LaOCl(001) (P4/nmm) on Fe(100) (Im3̄m); r2SCAN+rVV10 (remark: an idealized interface; this method failed its lab check); inverse interfacial capacitance density at fixed ionic positions: -0.5 m²/F; additional equivalent oxide thickness (EOT) with clamped ions: -0.2 angstrom
Fm-3m CaF2(110) on Fm-3m ZrN(100); r2SCAN+rVV10 (remark: carriers leaked into the film; an idealized interface; this method failed its lab check); inverse interfacial capacitance density at fixed ionic positions: 3.5 m²/F; additional equivalent oxide thickness (EOT) with clamped ions: 1.2 angstrom
GeO₂(101̄0) (P3₁21) on MoSe₂ monolayer; r2SCAN+rVV10 (remark: an idealized interface; this method failed its lab check); inverse interfacial capacitance density at fixed ionic positions: 8.9 m²/F; additional equivalent oxide thickness (EOT) with clamped ions: 3.1 angstrom
epitaxial SrTi₀.₂₅Zr₀.₇₅O₃ on Ge(001), with 6 added O atoms; r2SCAN+rVV10 (remark: an idealized interface; not checked against measurements); inverse interfacial capacitance density at fixed ionic positions: 5.5 m²/F; additional equivalent oxide thickness (EOT) with clamped ions: 1.9 angstrom
HfO₂(100) (Pca2₁) on TaN(100) (Fm3̄m); r2SCAN+rVV10 (remark: an idealized interface; this method failed its lab check); inverse interfacial capacitance density at fixed ionic positions: -0.5 m²/F; additional equivalent oxide thickness (EOT) with clamped ions: -0.2 angstrom
ZrO₂(210) (Pca2₁) on WN(0001) (P6̄m2); r2SCAN+rVV10 (remark: an idealized interface; this method failed its lab check); inverse interfacial capacitance density at fixed ionic positions: 0.4 m²/F; additional equivalent oxide thickness (EOT) with clamped ions: 0.1 angstrom
CaZrO₃(010) (Pnma) on CoSi₂(110) (Fm3̄m); r2SCAN+rVV10 (remark: carriers leaked into the film; an idealized interface; this method failed its lab check); inverse interfacial capacitance density at fixed ionic positions: -1.7 m²/F; additional equivalent oxide thickness (EOT) with clamped ions: -0.6 angstrom
LaOF(001) (P4/nmm) on RuAl(100) (Pm3̄m); r2SCAN+rVV10 (remark: carriers leaked into the film; an idealized interface; this method failed its lab check); inverse interfacial capacitance density at fixed ionic positions: -3.1 m²/F; additional equivalent oxide thickness (EOT) with clamped ions: -1.1 angstrom